Computed values

## monoclinic C$_{12}$H$_{26}$O$_{2}$ [No. 14]
r²SCAN + SOC results
valence spin splitting: 0.00 meV
valence spin splitting coefficient α: 0.00 eV Å
conduction spin splitting: 0.00 meV
conduction spin splitting coefficient α: 0.00 eV Å

## RbCdPO4 [P21/m]
r2SCAN results
r2SCAN gap without the coupling: 3.74 eV

## orthorhombic BaIn$_{2}$Sn$_{6}$ [No. 71]
r2SCAN results
resistivity times mean free path along worst axis: 36.7 ×10⁻¹⁶ Ω m²

## orthorhombic GeNa$_{2}$Zn [No. 63]
r2SCAN results
sunlight absorbed by an opaque piece: 55 %
daylight through a 10 nm film: 17 %
width of hyperbolic range: 0.00 eV
mean interband ε2 from 800 to 2500 nm: 4.1

## orthorhombic lithium trisilicate [No. 57]
r2SCAN results
distance to the next valence band: 0.00 eV

## monoclinic CaCuO$_{2}$ [No. 11]
r²SCAN+U results
net magnetic moment: 0.00 μB per atom

## tetragonal KIn(C$_{2}$O$_{4}$)$_{2}$·4H$_{2}$O [No. 88]
r²SCAN+rVV10 results
gap slope with pressure: 5.9 meV/GPa
theoretical gap slope with log volume: -0.23 eV
theoretical least direct gap slope with log volume: -0.35 eV
hydrostatic bulk modulus: 38.6 GPa

## monoclinic Nb$_{8}$PtS$_{20}$ [No. 12]
HSE06 results
sizes of the largest moments within atomic spheres (Nb): 0.35 μB